First-principles data

Compound, Space group, Method, Result
ferric antimonate (FeSbO4), "P2/c, monoclinic", HSE06, formation energy -1.5 eV/atom
Al1 Li1 Se3 Si1 Te1, "P1, triclinic", HSE06, calculated band gap E_g 3.0 eV
In2 N3 Ti4, "R-3m, rhombohedral", r2SCAN, formation energy -1.4 eV/atom
Fe4GaAs, P-62m, r2SCAN, net spin moment 1.7 μB/atom
Mg1 O4 Si1 Zn1, "Pnma, orthorhombic", HSE06, net spin moment 0.0 μB/atom
Li2 S2 Si1 Te1, "Cmc21, orthorhombic", HSE06+D3, formation energy -1.0 eV/atom
Ac1 K1 Te2, "R-3m, rhombohedral", r2SCAN+rVV10, mean atomic volume 41 Å3/atom
GdSn3, Pm-3m, r2SCAN, net spin moment 0.0 μB/atom